Simulation summary

formula & space group & functional & DOS at the Fermi level [per eV per atom] \\
\hline
Pd12GaBi3 & P4/mmm & DFT (r2SCAN) & 0.48 \\
tetragonal Ti2VIn & No. 123 & DFT (r2SCAN) & 0.67 \\
hexagonal HfIrGa & No. 189 & DFT (r2SCAN) & 0.31 \\
tetragonal Cr3Fe4 & No. 139 & DFT (r2SCAN) & 1.00 \\
monoclinic V6CoIr5 & No. 12 & DFT (r2SCAN) & 0.52 \\
rhombohedral Mn4GeSe8 & No. 166 & DFT (r2SCAN) & 0.38 \\
orthorhombic Sr2Cu3Si5 & No. 72 & DFT (r2SCAN) & 0.22 \\
tetragonal BaIr2GeB & No. 107 & DFT (r2SCAN) & 0.54 \\
Ba3Pt2 & R-3m & r²SCAN+rVV10 & 0.35 \\
orthorhombic Zr4RhPt & No. 65 & DFT (r2SCAN) & 0.61 \\
spinel Ni3O4 & - & r²SCAN+U & 0.39 \\
NiTeSe3 & C2/m & DFT (r2SCAN) & 0.43 \\
orthorhombic Mn5Pd6Au & No. 71 & DFT (r2SCAN) & 0.18 \\
rhombohedral Ba2Mg15In2 & No. 166 & DFT (r2SCAN) & 0.30 \\
tetragonal CaIr2GeSi & No. 107 & DFT (r2SCAN) & 0.25 \\
tetragonal HfZr5Zn4 & No. 123 & DFT (r2SCAN) & 0.56 \\